{"formula": "KLaBiScO6", "sg": "F-43m", "xc": "r2SCAN", "volume [Å³/atom]": 13.9}
{"formula": "NbMoSe2I2", "sg": "Imm2", "xc": "a test of r2SCAN+rVV10's magnetic order (no splitting calculated)", "mean altermagnetic splitting in HSE06 [eV]": 0.000}